DFT results

DFT (r2SCAN) predicts that rhombohedral Cu3 S1 Se3 Ta1 (R3m) has an E_form of -0.6 eV atom⁻¹.